Simulation summary

r2SCAN meta-GGA predicts that ZnZrSi in P-6m2, hexagonal has a mean Bader charge (Zr) of 1.51 e, a mean Bader charge (Zn) of -0.61 e and a mean Bader charge (Si) of -0.90 e. r2SCAN meta-GGA predicts that BaAg2In10 in Fmmm has a mean Bader charge (Ba) of 1.25 e, a mean Bader charge (Ag) of -0.35 e and a mean Bader charge (In) of -0.05 e. r2SCAN meta-GGA predicts that Mn2FeSi in F-43m has a mean Bader charge (Mn) of 0.26 e, a mean Bader charge (Fe) of -0.25 e and a mean Bader charge (Si) of -0.28 e. r2SCAN+U gives Rb2ZnNiF6 in Fm-3m a mean Bader charge (Rb) of 0.90 e, a mean Bader charge (Zn) of 1.52 e, a mean Bader charge (Ni) of 1.49 e and a mean Bader charge (F) of -0.80 e. r2SCAN meta-GGA gives Mg2TiAu3 in P4/mmm a mean Bader charge (Mg) of 1.61 e, a mean Bader charge (Ti) of 1.45 e and a mean Bader charge (Au) of -1.56 e. r2SCAN meta-GGA gives Y2RhPt5 in Pbam a mean Bader charge (Y) of 1.78 e, a mean Bader charge (Rh) of -0.31 e and a mean Bader charge (Pt) of -0.65 e. r2SCAN meta-GGA predicts that Zn5Pd4Y2 in Fmmm, orthorhombic has a mean Bader charge (Y) of 1.77 e, a mean Bader charge (Pd) of -0.92 e and a mean Bader charge (Zn) of 0.03 e. r2SCAN+rVV10 predicts that Cs2TiSe3 in Cmcm has a mean Bader charge (Cs) of 0.79 e, a mean Bader charge (Ti) of 1.71 e and a mean Bader charge (Se) of -1.10 e. r2SCAN meta-GGA gives ZnIr2Ni5 in Fmm2, orthorhombic a mean Bader charge (Ni) of 0.11 e, a mean Bader charge (Ir) of -0.50 e and a mean Bader charge (Zn) of 0.46 e. r2SCAN meta-GGA predicts that Nd3Si2O8Cl in Pnma has a mean Bader charge (Nd) of 2.27 e, a mean Bader charge (Si) of 3.30 e, a mean Bader charge (O) of -1.58 e and a mean Bader charge (Cl) of -0.78 e. r2SCAN meta-GGA predicts that CuZn2 in Pnma has a mean Bader charge (Cu) of -0.19 e and a mean Bader charge (Zn) of 0.09 e. r2SCAN+rVV10 gives NpTl2Cl4F2 in C2/m, monoclinic a mean Bader charge (Tl) of 0.81 e, a mean Bader charge (Np) of 2.49 e, a mean Bader charge (Cl) of -0.67 e and a mean Bader charge (F) of -0.71 e. r2SCAN meta-GGA gives FeCu3S4 in P-43m, cubic a mean Bader charge (Cu) of 0.60 e, a mean Bader charge (Fe) of 1.00 e and a mean Bader charge (S) of -0.70 e. r2SCAN+U gives InCuLiF6 in P4_2nm, tetragonal a mean Bader charge (Li) of 0.92 e, a mean Bader charge (Cu) of 1.48 e, a mean Bader charge (In) of 2.21 e and a mean Bader charge (F) of -0.77 e. r2SCAN meta-GGA predicts that PdRhHf2 in C2/m, monoclinic has a mean Bader charge (Hf) of 1.64 e, a mean Bader charge (Rh) of -1.75 e and a mean Bader charge (Pd) of -1.52 e. r2SCAN meta-GGA predicts that AlOF in P4_12_12, tetragonal has a mean Bader charge (Al) of 2.60 e, a mean Bader charge (O) of -1.69 e and a mean Bader charge (F) of -0.91 e. r2SCAN meta-GGA gives CuPtSr3 in P2_1/m, monoclinic a mean Bader charge (Sr) of 1.14 e, a mean Bader charge (Pt) of -2.08 e and a mean Bader charge (Cu) of -1.34 e. r2SCAN+rVV10 predicts that Bi5CuS8 in F-43m has a mean Bader charge (Bi) of 1.35 e, a mean Bader charge (Cu) of 0.61 e and a mean Bader charge (S) of -0.92 e. r2SCAN meta-GGA predicts that Zn6MgCa2 in P-3m1, trigonal has a mean Bader charge (Ca) of 1.34 e, a mean Bader charge (Mg) of 1.27 e and a mean Bader charge (Zn) of -0.66 e. r2SCAN+rVV10 predicts that PuBiK2S4 in P2/m, monoclinic has a mean Bader charge (K) of 0.80 e, a mean Bader charge (Bi) of 1.38 e, a mean Bader charge (Pu) of 1.83 e and a mean Bader charge (S) of -1.20 e. r2SCAN meta-GGA gives Ta3Zr3N in Fd-3m, cubic a mean Bader charge (Zr) of 1.27 e, a mean Bader charge (Ta) of -0.64 e and a mean Bader charge (N) of -1.89 e. r2SCAN meta-GGA predicts that Ga2Ag in P-3m1, trigonal has a mean Bader charge (Ag) of -0.19 e and a mean Bader charge (Ga) of 0.09 e. r2SCAN+U predicts that NiTeO4 in Imma, orthorhombic has a mean Bader charge (Ni) of 1.33 e, a mean Bader charge (Te) of 3.28 e and a mean Bader charge (O) of -1.15 e. r2SCAN meta-GGA gives Pt15ZnSn4 in P4/mmm a mean Bader charge (Pt) of -0.38 e, a mean Bader charge (Zn) of 0.78 e and a mean Bader charge (Sn) of 1.25 e.